Computed values

- B2 GdCu, (111) facet, top layer a half-occupied layer of Cu, then Gd: r2SCAN meta-GGA tensile surface stress averaged over directions 1.5 N/m